Calculated properties

gas-phase dissociative ionization e⁻ + SiH3(OiPr) → SiH2(OiPr) + H⁺ + 2 e⁻ by CCSD(T)//ωB97X-D3(BJ) (remark: not checked against measurements) -> thermochemical threshold energy at 0 K 17.53 eV